DFT results

Formula	Space group	Theory	Bulk modulus B [GPa]
LiYPtSi	F-43m, cubic	PET-OMat-S+D3(BJ) (machine-learned potential)	120
Tl2SnHg2Te4	C2/m	PET-OMAD-S (machine-learned potential)	25